Simulation summary

With binary-encounter-Bethe (BEB) theory on Hartree-Fock orbitals with an ωB97M-V threshold, we obtain for gaseous C2HF5 (name: pentafluoroethane) (remark: not checked against measurements; its ionization threshold is unsure) an electron-impact ionization rate coefficient (Maxwellian electrons, kT = 2 eV) of 1.1e-17 m³/s, an electron-impact ionization rate coefficient (Maxwellian electrons, kT = 3 eV) of 1.9e-16 m³/s, an electron-impact ionization rate coefficient (Maxwellian electrons, kT = 5 eV) of 2.5e-15 m³/s and an electron-impact ionization rate coefficient (Maxwellian electrons, kT = 10 eV) of 2.5e-14 m³/s.
Calculations on the reaction Mo(CO)6 → MoC6O6(NH2)* (in which the surface's Si-N bond parts, with what it took from the surface in brackets) at a full inhibitor layer of acetylacetone (enol) (bound by Hacac + NH2* → C5H7O2* + NH3; 3.4 per nm²), less one molecule per cell, on amorphous Si3N4 with 4.3 NH2 and 4.3 NH per 100 Å² of surface (surface cell area 1.16 nm², p = 10 Pa) with transition-state theory on ωB97M-V//r2SCAN+rVV10 (remark: not checked against measurements; an unconfirmed saddle; its edge-sharing tetrahedra may be unusually reactive; one patch of a glass that a learned potential made; the product can fall back, so it assumes a further step that takes 1 s; the slab has a lower form; with estimated vibrations) yield a log10 of the net rate per site in s⁻¹, ignoring competing reactions (150 °C) of -15.7, a log10 of the net rate per site in s⁻¹, ignoring competing reactions (250 °C) of -15.2 and a log10 of the net rate per site in s⁻¹, ignoring competing reactions (350 °C) of -14.9.
Calculations on the gas-phase reaction Hf(MeCp)(OiPr)3 → Hf(MeCp)(OiPr)2 + OiPr with a collision-limit estimate on ωB97M(2)//PBE0-D3(BJ) (remark: not checked against measurements) yield a log10 of an upper bound on the high-pressure rate constant in s⁻¹ (200 °C) of -32.9, a log10 of an upper bound on the high-pressure rate constant in s⁻¹ (300 °C) of -23.7 and a log10 of an upper bound on the high-pressure rate constant in s⁻¹ (400 °C) of -17.1.
Calculations on Cl on O's site in HfSiO4 (I41/amd) with hybrid DFT (HSE06) yield a distance from the Cl atom to its nearest neighbour, Si (charge +1) of 2.06 Å, a displacement of the Cl atom from the lattice site (charge +1) of 0.15 Å, a distance from the Cl atom to its nearest neighbour, Hf (charge -1) of 2.38 Å and a displacement of the Cl atom from the lattice site (charge -1) of 0.24 Å.
With PBE0-D3(BJ), we obtain for the gas-phase reaction AuMe(vtms) → AuMe + SiMe3(vinyl) (vtms: vinyltrimethylsilane) a shortest Au-C distance to the leaving ligand in the reactant of 2.221 Å, a longest Au-C distance to the leaving ligand in the reactant of 2.235 Å, a total Wiberg-Mayer bond order to the leaving ligand of 0.61, a Bader charge on the leaving ligand in the reactant of 0.11 e and an electronic dissociation energy to unrelaxed fragments of 147 kJ/mol.
With HSE06 (partly with r2SCAN force constants) + T-matrix and Boltzmann transport, we obtain for a Fe dopant on an In site (FeIn) in indium gallium zinc oxide (R3m) (RTA solution at 300 K, ordered approximant, uncharged defects at 1 x 10^20/cm3, 5 unpaired e⁻ per defect) (remark: the same calculation in r2SCAN missed its lab check; leaves out scattering by the defect's spin or reorientation; the real, disordered material conducts heat much less well) a phonon frequency (below which 50% of the heat is carried) of 1.8 THz and a phonon mean free path (below which 50% of the heat is carried) of 180 nm.
With r2SCAN molecular dynamics, we obtain for the O PKA in alumina (corundum structure, bonded to 4 Al, 190-atom cell at 0 K) (remark: this method missed its lab check in oxides; the damage healed quickly in one run near room temperature) a lowest threshold displacement energy (for any lasting damage, of 12 directions tried) of 21.6 eV and a lowest threshold displacement energy (for a Frenkel pair, not necessarily of the struck atom, of 12 directions tried) of 21.6 eV.
With transition-state theory on HSE06-D3(BJ)//r2SCAN+rVV10, we obtain for the reaction O-H* + Ti(OiPr)4 → O-Ti(OiPr)3* + iPrOH (first ligand exchange) on amorphous Ta2O5 surface with an OH density of 4.7 nm⁻² (periodic surface cell, 1.27 nm²) (remark: r2SCAN+rVV10 missed its lab check on barriers; one patch of a glass that a learned potential made; the products lie above the transition state) a log10 of the rate constant of crossing the barrier in s⁻¹ (from the adsorbed state, 100 °C) of 4.5, a log10 of the rate constant of crossing the barrier in s⁻¹ (from the adsorbed state, 200 °C) of 6.3, a log10 of the rate constant of crossing the barrier in s⁻¹ (from the adsorbed state, 300 °C) of 7.4 and a log10 of the rate constant of crossing the barrier in s⁻¹ (from the adsorbed state, 400 °C) of 8.2.
With PBE0-D3(BJ)//ωB97X-D3(BJ), we obtain for dissociative electron attachment to gas-phase CrF5 yielding F⁻ and CrF4 (remark: not checked against measurements) a thermochemical threshold energy at 0 K of -2.08 eV.
Calculations on non-polar orthorhombic (Pbcn) Hf0.5Zr0.5O2 with Al on 3.12% of the cation sites and Ta on 3.12% of the cation sites (stress-free, one quasi-random Hf15Zr15AlTaO64 cell) with DFT (r2SCAN) (remark: not checked against measurements) yield a computed band gap (counting any defect levels) of 4.63 eV.
With ωB97M-V//ωB97X-D3(BJ), we obtain for the dissociation of gaseous GeCl3(OCH2CF3) into GeCl3 and OCH2CF3 (remark: not checked against measurements) a bond dissociation energy at 0 K of 3.61 eV.
With PBEsol + Landauer transport, we obtain for fluorite CoSi2 Σ11 (113)[1-10] STGB containing Sn substituted for Co (solute coverage of 2.13 nm⁻²) (remark: the same calculation in r2SCAN missed its lab check on pure metals' clean boundaries; may not be converged) a specific resistance added to the clean boundary's of 0.47 fΩ m², a specific resistance of 2.35 fΩ m², a mean electron reflection probability of 65.5 % and a Landauer conductance per area of 0.2792 ×10¹⁵ S/m².
With optB88-vdW//rev-vdW-DF2, we obtain for CH2CHCHO adsorbed on the Cu(111) surface (remark: the same calculation in rev-vdW-DF2 missed its lab check on binding energies) a harmonic free energy of adsorption at 10 Pa (200 °C) of 0.53 eV, a harmonic free energy of adsorption at 10 Pa (300 °C) of 0.81 eV and a harmonic free energy of adsorption at 10 Pa (400 °C) of 1.07 eV.
Calculations on adsorbed BCl + adsorbed H → adsorbed HCl + adsorbed B over Rh(211) with harmonic transition-state theory on r2SCAN+rVV10//rev-vdW-DF2 (remark: the same calculation in rev-vdW-DF2 missed its lab check on barriers; freeing the products takes more than this barrier; probably too high; only an estimate, as no saddle converged; the slab's lower magnetic state isn't used; a reactant or product has no intact minimum) yield a log10 of the forward rate constant in s⁻¹ (200 °C, per site at unit coverages) of 1.2, a log10 of the forward rate constant in s⁻¹ (300 °C, per site at unit coverages) of 3.6 and a log10 of the forward rate constant in s⁻¹ (400 °C, per site at unit coverages) of 5.3.
With DFT (r2SCAN), we obtain for vacancy-assisted diffusion of substitutional N on O sites in hexagonal lanthanum oxide (P-3m1) (path: the lowest for long-range travel within one plane, charge -1) (remark: a rival form or path lies close; not checked against measurements) a migration barrier at a hydrostatic volume change of -1.5% of 1.759 eV, a migration barrier at a hydrostatic volume change of +1.5% of 1.675 eV, a migration barrier at -2% biaxial strain in the (001) plane of 1.638 eV, a migration barrier at -1% strain under uniaxial stress along [100] in the most favourable orientation of 1.696 eV and a migration barrier at +1% strain under uniaxial stress along [100] in the most favourable orientation of 1.710 eV.
With HSE06 on r2SCAN geometries, we obtain for an O atom (bonded to 1 In and 2 Ga; 1.82 Å from the defect) at interstitial H (charge -1; as a hydroxyl; nearest metals Ga at 2.5 Å, Ga at 2.6 Å, Zn at 2.6 Å, In at 2.8 Å and Ga at 2.8 Å) in amorphous oxide with a metal composition of In:Ga:Zn = 1:2:1 (remark: such values missed their lab check; a learned potential made the glass; it may ionize in a larger cell; metals trap two of the electrons, and in HSE06 such forms are almost never as stable as charge +1) a quadrupole coupling C_Q of ¹⁷O of 4.19 MHz.
With scalar-relativistic MP2, we obtain for an isolated pair of neutral Mg and Co atoms (lowest electronic state found, relative to the separate atoms) (remark: not checked against measurements) an interaction energy (1 Å apart) of 52.04 eV, an interaction energy (1.2 Å apart) of 19.99 eV, an interaction energy (1.6 Å apart) of 4.439 eV, an interaction energy (2 Å apart) of 0.258 eV and an interaction energy (2.2 Å apart) of -0.392 eV.
Calculations on the gas-phase reaction WCl5 + cyclo[NHSiH2NHSiH2] → W(NHSiH2NHSiH2Cl)Cl4 (second reactant: a molecular model of a silazane ring of two Si; surface modeled: silicon nitride) with ωB97X-D3(BJ) yield a W-Cl distance (broken bond, in the product) of 4.51 Å, a W-Cl Mayer bond order (broken bond, in the product) of 0.00, a W-N distance (new bond in the product) of 1.89 Å, a W-N Mayer bond order (new bond in the product) of 1.36, a Si-Cl distance (new bond in the product) of 2.06 Å and a Si-Cl Mayer bond order (new bond in the product) of 1.11.
With optB88-vdW//rev-vdW-DF2, we obtain for the reaction NiCp2(g) + 2 SiH4(g) → NiSi2(s) + 1/2 CpH(g) + 15/4 C2H4(g) (remark: this method missed its lab check, putting depositions too far uphill) an electronic reaction energy of -2.31 eV, a reaction free energy with each gas at 1 bar (200 °C) of -2.89 eV, a reaction free energy with each gas at 1 bar (300 °C) of -3.10 eV and a reaction free energy with each gas at 1 bar (400 °C) of -3.31 eV.
With hybrid DFT (HSE06), we obtain for Ir on Hf's site in monoclinic HfO2 (P21/c) (net spin 0 μB at charge -5 and 1 μB at charge -6, in a metastable form at charge -5) (remark: the same atoms are lower as another defect; an unsure charge correction) a transition level above valence band (-5/-6) of 5.62 eV and a transition level below conduction band (-5/-6) of 0.10 eV.
With CCSD(T) with measured sublimation enthalpies, we obtain for the reaction Ir(MeCp)(cod)(g) + 14 (CH3)2NNH2(g) → Ir(s) + 14 CH3NCH2(g) + 14 HCN(g) + 47/2 H2(g) (cod: 1,5-cyclooctadiene) a reaction enthalpy at 298 K of 17.04 eV.
Calculations on the breakup of free Zr(NCO)4⁺ into the NCO⁺ fragment ion and its neutral partner Zr(NCO)3 with ωB97M-V//ωB97X-D3(BJ) (remark: not checked against measurements) yield a dissociation energy at 0 K of 6.11 eV.
Calculations on an O atom (bonded to 3 Ga; 3.80 Å from the defect) at an O vacancy holding one H (charge -1; as H on metal; the missing O was bonded to 2 Ga and 2 Zn; nearest metals Ga at 1.4 Å, Ga at 1.7 Å, Ga at 2.1 Å, Ga at 3.0 Å and Ga at 3.6 Å) in amorphous gallium zinc oxide with an atomic Ga:Zn ratio of 5:1 with HSE06 on r2SCAN geometries (remark: such values missed their lab check; a learned potential made the glass; metals trap two of the electrons, and in HSE06 such forms are almost never as stable as charge +1) yield a quadrupole coupling C_Q of ¹⁷O of 6.07 MHz.
With transition-state theory on r2SCAN+rVV10, we obtain for the reaction SiHCl3(g) → SiCl3* + H* (dissociative adsorption) at neighbouring atoms of two dimers in one row (bare Si and bare Si) on hydrogen-passivated (2×1) reconstruction of the silicon (001) surface, outside the reaction site (periodic surface cell, 2.36 nm²) (remark: this method missed its lab check on barriers) a log10 of the rate constant of crossing the barrier in s⁻¹ (from the adsorbed state, 800 °C) of 12.0 and a log10 of the rate constant of crossing the barrier in s⁻¹ (from the adsorbed state, 1000 °C) of 12.1.
With r2SCAN+rVV10, we obtain for the band of the Si-C stretch of CH3 bonded to Si (mixed with the motion of the slab's own bonds; 8 modes per cell) on α-cristobalite SiO2(101) with 4.9 Si-CH3 per nm² (supercell cross-section 1.6 nm²) (remark: such values missed their lab check in r2SCAN+rVV10; less sure, as it couples to atoms that were held) a harmonic wavenumber of the band's lowest mode of 763 cm-1, a harmonic wavenumber of the band's highest mode of 787 cm-1, a harmonic wavenumber (as seen by a field normal to the surface) of 786 cm-1 and a harmonic wavenumber (as seen by a field parallel to the surface) of 765 cm-1.
Calculations on a Si dopant on a N site (SiN) in aluminum nitride (charge 0, spin 1/2, about C1 symmetry, nucleus: Al with 3 N at 1.88 to 1.89 Å and 1 Si at 2.25 Å, 2.25 Å from the atom with the most spin) with hybrid DFT (HSE06) (remark: the isotropic part lacks core polarization) yield an isotropic ²⁷Al hyperfine coupling a of -14.7 MHz and an axial ²⁷Al hyperfine coupling b (A∥ = a + 2b) of 0.45 MHz.
With CCSD(T)//ωB97X-D3(BJ), we obtain for dissociative electron attachment to gas-phase TeS2 yielding TeS⁻ + S (remark: not checked against measurements; spin-contaminated) a thermochemical threshold energy at 0 K of 0.51 eV.
With HSE06 on r2SCAN+rVV10 geometries, we obtain for 2H-MoS2 (P63/mmc) with V on 12.5% of the Mo sites (2.3×10²¹ cm⁻³) (bulk layered crystal, periodic array of neutral dopants, at the undoped r2SCAN+rVV10 lattice, no spin-orbit coupling) (remark: not checked against measurements) a Fermi level below the valence band edge (undoped host with as many holes in jellium) of 0.745 eV.
Calculations on Ru(CH2C(CH)CH2)(CO)3 on Al-terminated RuAl(100) with RPBE//rev-vdW-DF2 (remark: the same calculation in rev-vdW-DF2 missed its lab check) yield a formation energy (against Ru(s), CH4(g), H2O(g) and H2(g)) of 9.55 eV.
Calculations on breakdown of CH3CCHC already adsorbed on Ni/Si-terminated NiSi(111) into CH3C* and CHC* with harmonic transition-state theory on r2SCAN+rVV10//rev-vdW-DF2 (remark: the same calculation in rev-vdW-DF2 missed its lab check on barriers) yield a log10 of the forward rate constant in s⁻¹ (200 °C) of -8.6, a log10 of the forward rate constant in s⁻¹ (300 °C) of -4.8, a log10 of the forward rate constant in s⁻¹ (400 °C) of -2.2 and a log10 of the backward rate constant in s⁻¹ (300 °C, per site at unit coverages) of 1.4.
Calculations on the transition state in the aqueous cleavage of the Ge-H bond of Ge(GeH3)3-H (a cluster model of germanium) by HF2⁻ (3 further explicit waters, etchant at 1 mol/L, direct path with no adduct; at this point: Ge-F forms, Ge-H breaks and H transfer) with ωB97M-V/SMD//B3LYP-D4 yield a Ge-H Wiberg bond order (bond to the leaving group) of 0.33, an intrinsic atomic orbital charge on the central Ge of 0.33 e, an intrinsic atomic orbital charge on the leaving H of -0.26 e and a Ge-F Wiberg bond order (forming bond) of 0.34.
Calculations on yttrium-doped wurtzite AlN (8.33% of cation sites) ((0001) film, 0% biaxial strain, one Al44Y4N48 SQS) with r2SCAN+rVV10 (remark: not checked against measurements) yield a longitudinal sound speed along c at open circuit of 10.13 km/s.